Computed values

compound	space group	case	method	remark	result
polar orthorhombic (Pca21) HfO2 with Ce on 6.25% of the cation sites	-	(111)-oriented film at +2% biaxial strain, single Hf30Ce2O64 special quasirandom structure	r²SCAN	not checked against measurements	cell length a 5.316 Å; cell length b 5.104 Å; c 5.123 Å
bare Cu(111) surface	-	butanoic acid adsorbed, surface cell area 0.88 nm²	r²SCAN+rVV10	-	molecular ΔE_ads (negative for binding) -0.82 eV
pristine C54-TiSi2(001)	-	reaction Ru(dmpd)2 → Ru(dmpd)* + dmpd* (with further changes of bonds; Ru(dmpd)2 = bis(2,4-dimethylpentadienyl)ruthenium), surface cell area 1.57 nm²	rev-vdW-DF2//r²SCAN+rVV10	r2SCAN+rVV10 missed its lab check on barriers; a higher saddle may lie on the way; crowded by its periodic images; includes a rearrangement of the surface; other bonds change too; the adsorbed molecule has a nearly broken bond; the saddle may be that of another motion; the slab has a lower form	E_a from the adsorbed state 1.78 eV
polar orthorhombic (Pca21) Hf0.5Zr0.5O2 with Ge on 6.25% of the cation sites and uncompensated vacancies on 3.12% of the O sites	-	stress-free, one quasi-random Hf15Zr15Ge2O62 cell, uniform polarization reversal with oxygen crossing the cation planes, through Pbcm	r²SCAN+rVV10	not checked against measurements	polarisation switching barrier 142.5 meV per formula unit; relative energy of the reversed state (initial state = 0, dopants not redistributed) 1.4 meV per formula unit; ferroelectric polarization P_s along c, half of the total reversal 2P_s 71.9 μC/cm²
WC	P-6m2	suspended 0.87 nm diameter [0001]-oriented nanowire, 16 atoms/cell, cell formula W8C8, 300 K, I ∥ wire axis	PBEsol on rescaled r²SCAN geometries	not checked against measurements	ballistic quantum conductance at ΔE_F = -0.2 eV 9.56 G₀; ballistic quantum conductance at ΔE_F = -0.1 eV 8.08 G₀; ballistic quantum conductance at ΔE_F = +0.1 eV 9.08 G₀; ballistic quantum conductance at ΔE_F = +0.2 eV 7.11 G₀
Mo(110) with adsorbed cyclo-C(CCH)CHCHCHCH	-	-	rev-vdW-DF2	-	shortest C-Mo distance (adsorbate C, surface Mo) 2.16 Å; longest carbon-carbon bond length in the adsorbate 1.50 Å
reaction SiOH* → OH* + Si* on Ru/Si-terminated CsCl-type RuSi(110)	-	-	harmonic transition-state theory on rev-vdW-DF2	this method missed its lab check on barriers; no saddle was found on the path	log10(k_1/s⁻¹), forward step, T = 200 °C -0.3; log10(k_1/s⁻¹), forward step, T = 300 °C 2.1; log10(k_1/s⁻¹), forward step, T = 400 °C 3.8; lg(k_rev/s⁻¹) at 300 °C, site-normalised, unit coverages 11.2
hcp-Ru symmetric tilt GB, GB plane (11-22), tilt axis [1-100]	-	-	GGA-PBEsol	not checked against measurements	W_sep (work of separation) 6.47 J/m²
Sc/F co-doped ZrO2 (antipolar o-phase, Pbca, 12.5% Sc on cation sites, 6.25% F on anion sites)	-	zero external stress, random alloy modelled by one Zr28Sc4O60F4 SQS	r²SCAN	not checked against measurements	calculated band gap (counting any defect levels) 4.40 eV
isolated neutral Mn–Re atom pair	-	spin treatment: unrestricted, state: lowest found	scalar-relativistic r²SCAN	-	⟨S**2⟩ at r = 0.7 Å 2.16; ⟨S**2⟩ at r = 0.8 Å 2.08; ⟨S**2⟩ at r = 0.9 Å 2.09; ⟨S**2⟩ at r = 1 Å 2.09; ⟨S**2⟩ at r = 1.1 Å 2.05; ⟨S**2⟩ at r = 1.2 Å 2.01
Rh_2/NiAl(110) (clean surface)	-	lowest total energy among the structures sampled, no cluster-surface reaction	RPBE	the same calculation in r2SCAN+rVV10 missed its lab check	energy released per atom when isolated adatoms aggregate into the cluster (positive if exothermic) 0.13 eV; dissociation energy for loss of one atom as an isolated adatom 0.27 eV; E/atom above the bulk metal 0.75 eV; E_b/n relative to isolated gas-phase atoms (positive = bound) 4.24 eV
OSiO surface species on a CoSi2(111) slab with silicon termination	-	-	rev-vdW-DF2	this method missed its lab check	ΔE_f (vs. H2O(g), SiH4(g), H2(g)) -2.43 eV
theta-TaN	P-6m2	-	LAK	not checked against measurements	S_F, summed over both spins 1.04 Å⁻²; mean Fermi velocity v_F 4.67 ×10⁵ m/s; electronic density of states at the Fermi energy, N(E_F) 0.0226 states/(eV atom)
gas-phase reaction BiH → Bi + H	-	-	CCSD(T)//PBE0-D3(BJ)	not checked against measurements; spin-orbit coupling is treated only roughly	bond dissociation enthalpy, ΔH_298 206.6 kJ/mol
gas-phase dissociative ionization e⁻ + SiEtCl2 → SiCl2 + C2H5⁺ + 2 e⁻	-	-	r²SCAN-D4//ωB97X-D3(BJ)	not checked against measurements	thermodynamic threshold (T = 0 K) 10.24 eV
rutile TiO2 codoped with 1 P_Ti and 1 N_O per 8 f.u.	-	most stable of the configurations tested, unstressed P1 structure, axes as in ideal rutile with a ≤ b	GGA-PBEsol	not checked against measurements	a-axis length 4.593 Å; unit-cell dimension b 4.673 Å; lattice constant c 2.923 Å; V/Z 31.34 Å³; greatest deviation of any interaxial angle from 90° 1.8 °
the gas-phase ion-pair formation e⁻ + IrOF → IrF⁺ + O⁻ + e⁻	-	-	ωB97M-V//ωB97X-D3(BJ)	not checked against measurements; unsure, as CCSD(T) disagrees; includes a large, rough spin-orbit shift	thermodynamic threshold (T = 0 K) 13.37 eV
monoclinic HfO2	P2_1/c	W_Hf center, charge -1, spin 3/2, about C1 symmetry, nucleus: Hf with 7 O at 2.02 to 2.26 Å, 3.35 Å from the atom with the most spin	HSE	hardly checked against measurements for such a metal; the isotropic part lacks core polarization	principal component of A(¹⁷⁷Hf) with the smallest absolute value 4.99 MHz; ¹⁷⁷Hf A-tensor eigenvalue of intermediate magnitude 5.51 MHz; largest-magnitude principal value of the ¹⁷⁷Hf hyperfine tensor 5.81 MHz
interstitial O in amorphous InGaZnO4 of low density (4.75 g/cm³)	-	at a site where it rests at charge 0 as a peroxide ion, with O bonded to Zn at 1.95 Å, In at 2.15 Å, and O bonded to Zn at 2.12 Å, In at 2.29 Å, In at 2.31 Å	HISS	a learned potential made the glass; not checked against measurements, and a related check on crystals missed; a single hole may be bound too weakly; one site in one model	(0/1−) CTL below the CBM 1.29 eV; (1−/2−) CTL below the CBM 1.41 eV; (0/1−) CTL above the VBM 2.26 eV; (1−/2−) CTL above the VBM 2.14 eV
Sb substituting for one Ni atom at a depth of 1.7 Å in Ni/Si-terminated NiSi(111)	-	c > a > b cell setting, Sb does not stay on the site when relaxed	rev-vdW-DF2	this method missed its lab check on pure metals; a host atom moved far off its site; metastable, as the impurity lies over 1 eV lower away from the site; reference state: metastable, as a structure with a displaced host atom lies over 1 eV lower	segregation energy ΔE_seg referenced to a like site 4.0 Å beneath the surface (negative values favour this site) -1.54 eV
a free-standing (100) film of 6 cation layers cut from θ (C2/m) Al2O3	-	indexed on a 11.8 × 2.9 × 5.6 Å cell, at -2% biaxial strain, bare	r²SCAN+rVV10	not checked against measurements	xx component of the bulk stress tensor at equal strain (x along the 2.85 Å in-plane cell vector, positive for tension) -7.93 GPa; σ_yy of the identically strained bulk (in-plane y ⊥ 2.85 Å lattice vector, tensile > 0) -6.52 GPa; magnitude of the in-plane shearing stress parallel to the cell's 2.85 Å side in a bulk crystal under identical strain 0.00 GPa; surface stress f along the 2.85 Å cell axis (f > 0 for tension) 3.91 N/m; surface stress τ transverse to the 2.85 Å unit-cell edge (τ > 0 tensile) 1.57 N/m; unsigned shear surface stress along the cell's 2.85 Å side 0.00 N/m
CH2NH2* → CH2* + NH2* on Ni(111)	-	-	harmonic transition-state theory on rev-vdW-DF2	this method missed its lab check on barriers	log10(k_1/s⁻¹), forward step, T = 200 °C 2.8; log10(k_1/s⁻¹), forward step, T = 300 °C 4.6; log10(k_1/s⁻¹), forward step, T = 400 °C 5.9; lg(k_rev/s⁻¹) at 300 °C, site-normalised, unit coverages 2.4
gas-phase ligand-exchange reaction SiH(CH3)3 + SiH2Cl2 → SiHCl(CH3)2 + SiH2ClCH3	-	-	PBE0-D3(BJ)//ωB97X-D3(BJ)	not checked against measurements	enthalpy of reaction at 298 K -20.8 kJ/mol
amorphous 1:2:1 indium-gallium-zinc oxide	-	O atom (bonded to 1 In, 1 Ga and 1 Zn; 2.93 Å from the defect) at an O vacancy holding two H (charge +2; as one H on metal and a hydroxyl; the missing O was bonded to 1 In, 2 Ga and 1 Zn; nearest metals Ga at 1.7 Å, Ga at 2.2 Å, In at 2.4 Å, Zn at 2.5 Å and Zn at 3.6 Å)	r²SCAN	such values missed their lab check; a learned potential made the glass	¹⁷O quadrupole coupling constant (C_Q) 4.78 MHz; electric field gradient asymmetry parameter 0.70